Computed values

Compound, Symmetry, Case, Functional, Electron affinity [eV]
magnesium tin nitride, "R3m, #160", "(11-20) surface, d_slab = 5.1 Å", PBEsol, 4.82